compound; space group; method; theoretical onset above band gap [eV]; onset of direct absorption at 10 per μm [eV]; direct absorption at 589 nm [per μm]; efficiency of an ideal solar cell 0.5 μm thick by direct absorption [%]
KWF₅; No. 15; r2SCAN+U shifted to the HSE06 gap; 1.64; 4.27; 0.00; 0.2